Calculated properties

HSE06 predicts that tantalum substituting for lanthanum in bixbyite lanthanum sesquioxide (Wyckoff 24d, CN = 6 (O), d$_{avg}$ = 2.45 Å) (remark: this charge state isn't settled) has a nearest-neighbor Ta-O distance (charge state +2) of 1.98 Å, an off-centre displacement of the Ta atom at charge +2 of 0.05 Å, a nearest-neighbor Ta-O distance (charge state 0) of 1.92 Å and an off-centre displacement of the Ta atom at charge 0 of 0.80 Å. r2SCAN predicts that tantalum substituting for aluminum in magnesium aluminium oxide spinel has a nearest-neighbor Ta-O distance (charge state +1) of 2.00 Å, an off-centre displacement of the Ta atom at charge +1 of 0.00 Å, a nearest-neighbor Ta-O distance (charge state 0) of 2.09 Å, an off-centre displacement of the Ta atom at charge 0 of 0.00 Å, a nearest-neighbor Ta-O distance (charge state -1) of 2.17 Å and an off-centre displacement of the Ta atom at charge -1 of 0.14 Å.